Calculated properties

## CrPd8 in #139, spin polarization neglected
PBEsol results
volume: 14.2 Å^3/atom

## Na2MgHgF6 in #146, ordered, space group R3, 77% unlike pairs
PET-MAD-S 1.6 (machine-learned potential) results
second-order elastic constant C44: 24.30 GPa
highest zone-center phonon frequency of the computed cell: 520.8 cm-1
ΔE relative to the R3 ordered structure (100% unlike pairs): -4.547 meV/atom
Hill-averaged Poisson ratio: 0.342
speed of sound (longitudinal, polycrystalline): 4.367 km/s
transverse sound velocity v_t of the polycrystalline aggregate: 2.139 km/s

## hexagonal MoP, -2% (11-20) biaxial strain
HSE06 results
N(E) within ~0.2 eV of E_F: 0.295 states/eV per atom
mean Fermi velocity ⟨v_F⟩: 7.718 10⁵ m/s
elastic strain energy: 19.28 meV/atom
direction-averaged in-plane stress σ_ip (positive for tension): -11.05 GPa

## TaPtSe3Te in #8, +2% biaxial strain parallel to (100), zero out-of-plane strain
rev-vdW-DF2 results
N(E) within ~0.2 eV of E_F: 0.583 states/eV per atom
elastic strain energy: 7.950 meV/atom
direction-averaged in-plane stress σ_ip (positive for tension): 2.620 GPa